1. SnMo6Te6 (space group C2/m): r2SCAN+rVV10 layer thickness z$_{max}$ − z$_{min}$ from atomic coordinates 6.38 Å, interlayer d-spacing of the bulk 7.69 Å, shortest interatomic distance between layers 3.90 Å
2. Ba$_{2}$NiCu (space group R3m): r2SCAN+rVV10 layer thickness z$_{max}$ − z$_{min}$ from atomic coordinates 4.02 Å, layer strain upon isolation from the bulk 0.3 %, interlayer d-spacing of the bulk 8.32 Å, shortest interatomic distance between layers 4.91 Å
3. InSnF$_{3}$ (space group Cmcm): r2SCAN+rVV10 layer thickness z$_{max}$ − z$_{min}$ from atomic coordinates 4.94 Å, interlayer d-spacing of the bulk 7.06 Å, shortest interatomic distance between layers 3.67 Å
4. Pd5Te8Se2 (space group Cm): r2SCAN+rVV10 layer thickness z$_{max}$ − z$_{min}$ from atomic coordinates 3.15 Å, interlayer d-spacing of the bulk 5.11 Å, shortest interatomic distance between layers 3.27 Å
5. Ra$_{4}$UN$_{4}$ (space group C2/m): r2SCAN+rVV10 layer thickness z$_{max}$ − z$_{min}$ from atomic coordinates 6.61 Å, interlayer d-spacing of the bulk 10.18 Å, shortest interatomic distance between layers 4.93 Å
6. SrBiSe2F (space group P4/nmm): r2SCAN+rVV10 layer thickness z$_{max}$ − z$_{min}$ from atomic coordinates 11.52 Å, layer strain upon isolation from the bulk -0.4 %, interlayer d-spacing of the bulk 14.50 Å, shortest interatomic distance between layers 3.44 Å
7. LaCoB (space group P4/nmm): r2SCAN+rVV10 layer thickness z$_{max}$ − z$_{min}$ from atomic coordinates 4.78 Å, layer strain upon isolation from the bulk -0.5 %, interlayer d-spacing of the bulk 8.34 Å, shortest interatomic distance between layers 4.34 Å
8. PaOBrCl (space group R3m): r2SCAN+rVV10 layer thickness z$_{max}$ − z$_{min}$ from atomic coordinates 4.12 Å, layer strain upon isolation from the bulk 0.0 %, interlayer d-spacing of the bulk 7.14 Å, shortest interatomic distance between layers 3.74 Å
9. Ni$_{2}$PTe$_{2}$ (space group P6$_{3}$/mmc): r2SCAN+rVV10 layer thickness z$_{max}$ − z$_{min}$ from atomic coordinates 5.27 Å, layer strain upon isolation from the bulk 0.0 %, interlayer d-spacing of the bulk 8.89 Å, shortest interatomic distance between layers 4.15 Å
10. Cd(NO3)(OH)·H2O (space group Pbca): r2SCAN+rVV10 layer thickness z$_{max}$ − z$_{min}$ from atomic coordinates 5.93 Å, interlayer d-spacing of the bulk 6.66 Å, shortest interatomic distance between layers 1.93 Å
11. YPO$_{4}$·2H$_{2}$O (space group C2/c): r2SCAN+rVV10 layer thickness z$_{max}$ − z$_{min}$ from atomic coordinates 6.58 Å, interlayer d-spacing of the bulk 7.44 Å, shortest interatomic distance between layers 1.71 Å
12. zinc phosphorus trisulfide (space group R$\bar{3}$): r2SCAN+rVV10 layer thickness z$_{max}$ − z$_{min}$ from atomic coordinates 3.20 Å, layer strain upon isolation from the bulk 0.0 %, interlayer d-spacing of the bulk 6.43 Å, shortest interatomic distance between layers 3.80 Å
13. Ge3As2P (space group C2/m): r2SCAN+rVV10 layer thickness z$_{max}$ − z$_{min}$ from atomic coordinates 5.08 Å, interlayer d-spacing of the bulk 6.76 Å, shortest interatomic distance between layers 3.45 Å
14. NbVS$_{5}$ (space group P2$_{1}$/m): r2SCAN+rVV10 layer thickness z$_{max}$ − z$_{min}$ from atomic coordinates 7.27 Å, interlayer d-spacing of the bulk 7.98 Å, shortest interatomic distance between layers 3.25 Å
15. AgMgBr$_{4}$ (space group P$\bar{1}$): r2SCAN+rVV10 layer thickness z$_{max}$ − z$_{min}$ from atomic coordinates 3.18 Å, interlayer d-spacing of the bulk 6.26 Å, shortest interatomic distance between layers 3.73 Å
16. NbVTe4 (space group P2/m): r2SCAN+rVV10 layer thickness z$_{max}$ − z$_{min}$ from atomic coordinates 3.66 Å, interlayer d-spacing of the bulk 7.03 Å, shortest interatomic distance between layers 4.01 Å
17. SnTe (space group Cmcm): r2SCAN+rVV10 layer thickness z$_{max}$ − z$_{min}$ from atomic coordinates 3.08 Å, interlayer d-spacing of the bulk 6.22 Å, shortest interatomic distance between layers 3.94 Å
18. Ba$_{2}$PdCu (space group R3m): r2SCAN+rVV10 layer thickness z$_{max}$ − z$_{min}$ from atomic coordinates 4.01 Å, layer strain upon isolation from the bulk 0.0 %, interlayer d-spacing of the bulk 8.29 Å, shortest interatomic distance between layers 4.97 Å
19. AlPoBr (space group P2$_{1}$/c): r2SCAN+rVV10 layer thickness z$_{max}$ − z$_{min}$ from atomic coordinates 4.53 Å, interlayer d-spacing of the bulk 6.78 Å, shortest interatomic distance between layers 3.97 Å
20. Ba$_{2}$NiIr (space group R3m): r2SCAN+rVV10 layer thickness z$_{max}$ − z$_{min}$ from atomic coordinates 4.07 Å, layer strain upon isolation from the bulk 0.3 %, interlayer d-spacing of the bulk 8.45 Å, shortest interatomic distance between layers 4.99 Å
21. UH₈C₁₄O₆ (space group #12): r2SCAN+rVV10 layer thickness z$_{max}$ − z$_{min}$ from atomic coordinates 3.32 Å, interlayer d-spacing of the bulk 4.25 Å, shortest interatomic distance between layers 2.33 Å
22. La$_{4}$CoN (space group C2/m): r2SCAN+rVV10 layer thickness z$_{max}$ − z$_{min}$ from atomic coordinates 2.89 Å, interlayer d-spacing of the bulk 6.47 Å, shortest interatomic distance between layers 4.15 Å
23. CeBiOS$_{2}$ (space group P4/nmm): r2SCAN+rVV10 layer thickness z$_{max}$ − z$_{min}$ from atomic coordinates 10.26 Å, interlayer d-spacing of the bulk 13.59 Å, shortest interatomic distance between layers 3.26 Å
24. Co2Te (space group Cmcm): r2SCAN+rVV10 layer thickness z$_{max}$ − z$_{min}$ from atomic coordinates 5.19 Å, interlayer d-spacing of the bulk 8.03 Å, shortest interatomic distance between layers 3.91 Å